First-principles data

Q: What does transition-state theory on rev-vdW-DF2//r2SCAN+rVV10 give for the etch step Cl2(g) → Cl (held as an anion, near the surface but with no covalent bond to it) + Cl (on the site's own Si and its neighbour Si), with the surface's Si-Si (the named bond) parted (the first reaction of Cl2 near the Si-Si dimer bond of (*Si)2(*SiCl)SiCl) on (2×1)-reconstructed Si(100) carrying one Cl on every dimer atom (simulation cell with a 1.18 nm² cross-section parallel to the surface) (remark: r2SCAN+rVV10 missed its lab check on barriers; another bond may react more easily)?
A: The log10 of the gas-surface reaction rate per open site in s⁻¹ at 1 Torr and 25 °C, gas phase as the initial state is -5.0, the log10 of the gas-surface reaction rate per open site in s⁻¹ at 1 Torr and 250 °C, gas phase as the initial state is -1.8, the log10 of the gas-surface reaction rate per open site in s⁻¹ at 1 Torr and 600 °C, gas phase as the initial state is 0.1, the log10 of the kinetic constant in s⁻¹ for the adsorbed molecule passing over the barrier at 25 °C is 2.3 and the log10 of the kinetic constant in s⁻¹ for the adsorbed molecule passing over the barrier at 250 °C is 6.2.

Task: estimate the transition-state theory on HSE06-D3(BJ)//r2SCAN+rVV10 result for the reaction PH3(g) → PH2* + H* (dissociative adsorption; PH2 goes to the Ge rest atom and H to the Ge adatom) at an adatom and the nearest rest atom (bare Ge and bare Ge) on clean Ge(111)-2×2 with adatoms (1.66 nm² cell) (remark: r2SCAN+rVV10 missed its lab check on barriers).
Answer: common logarithm of the barrier-crossing frequency per free site, in s⁻¹, from the gas at 1 Torr and 300 °C 2.3, common logarithm of the barrier-crossing frequency per free site, in s⁻¹, from the gas at 1 Torr and 400 °C 2.3, common logarithm of the barrier-crossing frequency per free site, in s⁻¹, from the gas at 1 Torr and 500 °C 2.3, log10[k(300 °C)/s⁻¹], starting from the adsorbed state 9.5, log10[k(400 °C)/s⁻¹], starting from the adsorbed state 9.9 and log10[k(500 °C)/s⁻¹], starting from the adsorbed state 10.2

Task: estimate the transition-state theory on r2SCAN+rVV10 result for the etch step (*N)3Si(NH2) + H2O(g) → (*N)3Si(OH) + NH3(g) (H2O replacing NH2) on amorphous Si3N4 with 4.3 NH2 and 4.3 NH per nm² (at the Si that starts bonded to N at 1.72, N at 1.75, N at 1.77 and N at 1.77 Å, whose 1.72 Å bond breaks, 1.16 nm² cell) (remark: this method missed its lab check on barriers; its edge-sharing tetrahedra may be unusually reactive; one patch of a glass that a learned potential made; one site of one small amorphous model; the surface is metastable, as it has a lower form).
Answer: log10 of the elementary-step rate per free surface site in s⁻¹ from the gas at p = 1 Torr and T = 250 °C -7.3, log10 of the elementary-step rate per free surface site in s⁻¹ from the gas at p = 1 Torr and T = 600 °C -3.8, log base 10 of the per-second reaction rate constant of the adsorbed species at 25 °C -14.5, log base 10 of the per-second reaction rate constant of the adsorbed species at 250 °C -3.3 and log base 10 of the per-second reaction rate constant of the adsorbed species at 600 °C 2.7

Task: estimate the transition-state theory on r2SCAN+rVV10 result for the reaction N2H4(g) → N2H3* + H* (dissociative adsorption; N2H3 goes to the Ga atom and H to the N atom) at two bonded surface atoms (bare Ga and bare N) on clean GaN(11-20) (1.14 nm² cell) (remark: this method missed its lab check on barriers).
Answer: common logarithm of the reaction rate in s⁻¹ per open site under 1 Torr of reactant gas at 700 °C 4.4, common logarithm of the reaction rate in s⁻¹ per open site under 1 Torr of reactant gas at 900 °C 4.1, common logarithm of the reaction rate in s⁻¹ per open site under 1 Torr of reactant gas at 1100 °C 3.8, base-10 log of the elementary-step rate constant, in s⁻¹, from the adsorbed initial state at 700 °C 6.0, base-10 log of the elementary-step rate constant, in s⁻¹, from the adsorbed initial state at 900 °C 7.5 and base-10 log of the elementary-step rate constant, in s⁻¹, from the adsorbed initial state at 1100 °C 8.5

Task: estimate the transition-state theory on r2SCAN+rVV10 result for the reaction N-AlMeCl* + H → N-AlCl(CH2)* + H2 (hydrogen abstraction by a radical; following N-H* + AlMe2Cl → N-AlMeCl* + CH4; the grafted Al is bonded to one N and one NH2 of the surface) on AlN (10-10) facet with one Al–NH2 bond per top Al and one N–H bond per top N (calculated in a cell of 0.93 square nanometers) (remark: not checked against measurements).
Answer: common logarithm of the reaction rate in s⁻¹ per open site under 1 Torr of reactant gas at 100 °C 5.2, common logarithm of the reaction rate in s⁻¹ per open site under 1 Torr of reactant gas at 200 °C 5.2, common logarithm of the reaction rate in s⁻¹ per open site under 1 Torr of reactant gas at 300 °C 5.2, common logarithm of the reaction rate in s⁻¹ per open site under 1 Torr of reactant gas at 400 °C 5.2 and base-10 log of the elementary-step rate constant, in s⁻¹, from the adsorbed initial state at 100 °C 11.0

Task: estimate the transition-state theory on r2SCAN+rVV10 result for the reaction SiH2Cl2(g) → SiHCl2* + H* (dissociative adsorption) at the two atoms of one dimer (bare Ge and bare Ge) on adsorbate-free Si0.75Ge0.25(001)-(2×1) with its in-plane lattice constrained to that of Si (−1.0%) (cell cross-section 2.36 nm² parallel to the surface) (remark: this method missed its lab check on barriers; one random arrangement of the alloy).
Answer: common logarithm of the barrier-crossing frequency per free site, in s⁻¹, from the gas at 1 Torr and 400 °C 0.1, common logarithm of the barrier-crossing frequency per free site, in s⁻¹, from the gas at 1 Torr and 600 °C 0.5, common logarithm of the barrier-crossing frequency per free site, in s⁻¹, from the gas at 1 Torr and 800 °C 0.8, common logarithm of the barrier-crossing frequency per free site, in s⁻¹, from the gas at 1 Torr and 1000 °C 1.0, log10[k(400 °C)/s⁻¹], starting from the adsorbed state 7.8 and log10[k(600 °C)/s⁻¹], starting from the adsorbed state 8.8

Q: What does transition-state theory on ωB97M-V//r2SCAN+rVV10 give for the etch step (*O)2SiF(OH) + HF(g) → (*O)SiF2(OH) + *OH (HF breaking the Si-O back bond) on α-quartz SiO2(0001) with 9.7 OH per nm², all in geminal Si(OH)2 pairs (simulation cell with a 1.44 nm² cross-section parallel to the surface) (remark: r2SCAN+rVV10 missed its lab check on barriers)?
A: The log10 of the gas-surface reaction rate per open site in s⁻¹ at 1 Torr and 25 °C, gas phase as the initial state is -18.1, the log10 of the gas-surface reaction rate per open site in s⁻¹ at 1 Torr and 250 °C, gas phase as the initial state is -9.3, the log10 of the gas-surface reaction rate per open site in s⁻¹ at 1 Torr and 600 °C, gas phase as the initial state is -4.5, the log10 of the kinetic constant in s⁻¹ for the adsorbed molecule passing over the barrier at 25 °C is -15.2, the log10 of the kinetic constant in s⁻¹ for the adsorbed molecule passing over the barrier at 250 °C is -3.3 and the log10 of the kinetic constant in s⁻¹ for the adsorbed molecule passing over the barrier at 600 °C is 3.0.

Q: What does transition-state theory on rev-vdW-DF2//r2SCAN+rVV10 give for the ligand transfer F* + SiCl2(CH3)2 → Cl* + SiFCl(CH3)2, which hands Cl to a top Zr atom (originally bonded to 6 F) on β-phase ZrF4(100) (simulation cell with a 1.54 nm² cross-section parallel to the surface) (remark: r2SCAN+rVV10 missed its lab check on barriers)?
A: The log10 of the gas-surface reaction rate per open site in s⁻¹ at 1 Torr and 150 °C, gas phase as the initial state is -4.7, the log10 of the gas-surface reaction rate per open site in s⁻¹ at 1 Torr and 250 °C, gas phase as the initial state is -3.8, the log10 of the gas-surface reaction rate per open site in s⁻¹ at 1 Torr and 350 °C, gas phase as the initial state is -3.2, the log10 of the kinetic constant in s⁻¹ for the adsorbed molecule passing over the barrier at 150 °C is 0.5, the log10 of the kinetic constant in s⁻¹ for the adsorbed molecule passing over the barrier at 250 °C is 2.7 and the log10 of the kinetic constant in s⁻¹ for the adsorbed molecule passing over the barrier at 350 °C is 4.2.

Q: What does transition-state theory on ωB97M-V//r2SCAN+rVV10 give for the ligand transfer F* + SiCl2(CH3)2 → Cl* + SiFCl(CH3)2, which hands Cl to a top Al atom (originally bonded to 5 F) on amorphous AlF3 (1.39 nm² cell) (remark: r2SCAN+rVV10 missed its lab check on barriers; a higher saddle may lie on the way; one site of one small amorphous model; the barrier may be largely the molecule's release from another site)?
A: The log10 of the gas-surface reaction rate per open site in s⁻¹ at 1 Torr and 250 °C, gas phase as the initial state is -3.0, the log10 of the gas-surface reaction rate per open site in s⁻¹ at 1 Torr and 350 °C, gas phase as the initial state is -2.5, the log10 of the kinetic constant in s⁻¹ for the adsorbed molecule passing over the barrier at 150 °C is -3.9, the log10 of the kinetic constant in s⁻¹ for the adsorbed molecule passing over the barrier at 250 °C is -0.9 and the log10 of the kinetic constant in s⁻¹ for the adsorbed molecule passing over the barrier at 350 °C is 1.2.

Q: What does transition-state theory on RPBE//r2SCAN+rVV10 give for the etch step (*GeH)(*Si)2SiH + H2O(g) → (*Si)2SiH(OH) + *GeH2 (H2O breaking the Si-Ge dimer bond) on Si0.5Ge0.5(100)-(2×1), with one H on each dimer atom (at the Si that starts bonded to H at 1.49, Si at 2.35, Si at 2.36 and Ge at 2.46 Å, whose 2.46 Å bond breaks, 1.22 nm² cell) (remark: r2SCAN+rVV10 missed its lab check on barriers; one random arrangement of the alloy)?
A: The log10 of the elementary-step rate per free surface site in s⁻¹ from the gas at p = 1 Torr and T = 25 °C is -19.7, the log10 of the elementary-step rate per free surface site in s⁻¹ from the gas at p = 1 Torr and T = 250 °C is -10.0 and the log10 of the elementary-step rate per free surface site in s⁻¹ from the gas at p = 1 Torr and T = 600 °C is -4.8.

Q: What does transition-state theory on r2SCAN+rVV10 give for the ligand transfer F* + SiBr4 → Br* + SiFBr3, which hands Br to a top Zn atom (originally bonded to 4 F and 1 O) on surface-fluorinated wurtzite ZnO(10-10), θ(F) = 11.9 nm⁻² (simulation cell with a 1.34 nm² cross-section parallel to the surface) (remark: this method missed its lab check on barriers; the surface is metastable, as it has a lower form)?
A: The log10 of the gas-surface reaction rate per open site in s⁻¹ at 1 Torr and 150 °C, gas phase as the initial state is 2.1, the log10 of the gas-surface reaction rate per open site in s⁻¹ at 1 Torr and 250 °C, gas phase as the initial state is 1.8, the log10 of the gas-surface reaction rate per open site in s⁻¹ at 1 Torr and 350 °C, gas phase as the initial state is 1.6, the log10 of the kinetic constant in s⁻¹ for the adsorbed molecule passing over the barrier at 150 °C is 7.6, the log10 of the kinetic constant in s⁻¹ for the adsorbed molecule passing over the barrier at 250 °C is 8.5 and the log10 of the kinetic constant in s⁻¹ for the adsorbed molecule passing over the barrier at 350 °C is 9.1.

Q: What does transition-state theory on ωB97M-V//r2SCAN+rVV10 with a CCSD(T) cluster correction give for the reaction H(g) + H* → H2(g) (abstraction by a radical) at a surface C atom on H-covered diamond(001)-2×1 (cell cross-section 1.01 nm² parallel to the surface) (remark: r2SCAN+rVV10 missed its lab check on barriers)?
A: The common logarithm of the barrier-crossing frequency per free site, in s⁻¹, from the gas at 1 Torr and 700 °C is 3.6, the common logarithm of the barrier-crossing frequency per free site, in s⁻¹, from the gas at 1 Torr and 900 °C is 4.0 and the common logarithm of the barrier-crossing frequency per free site, in s⁻¹, from the gas at 1 Torr and 1100 °C is 4.2.

Task: estimate the transition-state theory on ωB97M-V//r2SCAN+rVV10 result for the etch step *Hf + *OH + HI(g) → *Hf-I + H2O(g) (HI turning OH into H2O) on aminated monoclinic HfO2(001) with 3.8 nm⁻² of bridging NH2 and 3.8 nm⁻² of bridging OH (simulation cell with a 1.06 nm² cross-section parallel to the surface) (remark: not checked against measurements; the products lie above the transition state; the surface is metastable, as it has a lower form).
Answer: log10 of the gas-surface reaction rate per open site in s⁻¹ at 1 Torr and 25 °C, gas phase as the initial state 2.7, log10 of the gas-surface reaction rate per open site in s⁻¹ at 1 Torr and 250 °C, gas phase as the initial state 2.5, log10 of the gas-surface reaction rate per open site in s⁻¹ at 1 Torr and 600 °C, gas phase as the initial state 2.5, log10 of the kinetic constant in s⁻¹ for the adsorbed molecule passing over the barrier at 25 °C 8.1, log10 of the kinetic constant in s⁻¹ for the adsorbed molecule passing over the barrier at 250 °C 9.7 and log10 of the kinetic constant in s⁻¹ for the adsorbed molecule passing over the barrier at 600 °C 10.6

Task: estimate the transition-state theory on ωB97M-V//r2SCAN+rVV10 with a CCSD(T) cluster correction result for the reaction SiH3(g) + H* → SiH4(g) (abstraction by a radical) at a surface Si atom on hydrogen-covered 4H-SiC(11-20) (cell cross-section 1.07 nm² parallel to the surface) (remark: r2SCAN+rVV10 missed its lab check on barriers; a barrierless path may exist).
Answer: common logarithm of the barrier-crossing frequency per free site, in s⁻¹, from the gas at 1 Torr and 1100 °C 4.5

Task: estimate the transition-state theory on ωB97M-V//r2SCAN+rVV10 result for the reaction H2O(g) → OH* + H* (dissociative adsorption; OH goes to the In atom and H to the P atom) at the two atoms of one dimer (bare In and bare P) on clean InP(001)-(2×4) with surface heterodimers (cell cross-section 2.77 nm² parallel to the surface) (remark: r2SCAN+rVV10 missed its lab check on barriers).
Answer: common logarithm of the barrier-crossing frequency per free site, in s⁻¹, from the gas at 1 Torr and 400 °C -0.3, common logarithm of the barrier-crossing frequency per free site, in s⁻¹, from the gas at 1 Torr and 550 °C 0.3, common logarithm of the barrier-crossing frequency per free site, in s⁻¹, from the gas at 1 Torr and 700 °C 0.7, log10[k(400 °C)/s⁻¹], starting from the adsorbed state 5.5, log10[k(550 °C)/s⁻¹], starting from the adsorbed state 6.7 and log10[k(700 °C)/s⁻¹], starting from the adsorbed state 7.6

Task: estimate the transition-state theory on ωB97M-V//r2SCAN+rVV10 result for the ligand transfer F* + AlCl(CH3)2 → Cl* + AlF(CH3)2, which hands Cl to a top Al atom (originally bonded to 3 O and 3 F) on fluorinated α-Al2O3(0001), with 15.3 F per nm² (1.37 nm² cell) (remark: r2SCAN+rVV10 missed its lab check on barriers; a surface atom is also pulled from its site; the products lie above the transition state).
Answer: log10 of the gas-surface reaction rate per open site in s⁻¹ at 1 Torr and 150 °C, gas phase as the initial state -11.6, log10 of the gas-surface reaction rate per open site in s⁻¹ at 1 Torr and 250 °C, gas phase as the initial state -9.3, log10 of the gas-surface reaction rate per open site in s⁻¹ at 1 Torr and 350 °C, gas phase as the initial state -7.6, log10 of the kinetic constant in s⁻¹ for the adsorbed molecule passing over the barrier at 150 °C -4.1, log10 of the kinetic constant in s⁻¹ for the adsorbed molecule passing over the barrier at 250 °C -1.0 and log10 of the kinetic constant in s⁻¹ for the adsorbed molecule passing over the barrier at 350 °C 1.1

Q: What does transition-state theory on HSE06-D3(BJ)//r2SCAN+rVV10 give for the ligand transfer F* + BCl3 → Cl* + BFCl2, which hands Cl to a top Al atom (originally bonded to 4 F and 2 O) on amorphous AlOF (1.39 nm² cell) (remark: r2SCAN+rVV10 missed its lab check on barriers; a lower path may exist; much of the barrier may be the way back from a partly reacted state; one site of one small amorphous model; the barrier may be largely the molecule's release from another site; the starting site has a lower form)?
A: The log10 of the gas-surface reaction rate per open site in s⁻¹ at 1 Torr and 150 °C, gas phase as the initial state is 2.2, the log10 of the gas-surface reaction rate per open site in s⁻¹ at 1 Torr and 250 °C, gas phase as the initial state is 2.1, the log10 of the gas-surface reaction rate per open site in s⁻¹ at 1 Torr and 350 °C, gas phase as the initial state is 2.1, the log10 of the kinetic constant in s⁻¹ for the adsorbed molecule passing over the barrier at 150 °C is 7.9, the log10 of the kinetic constant in s⁻¹ for the adsorbed molecule passing over the barrier at 250 °C is 9.0 and the log10 of the kinetic constant in s⁻¹ for the adsorbed molecule passing over the barrier at 350 °C is 9.8.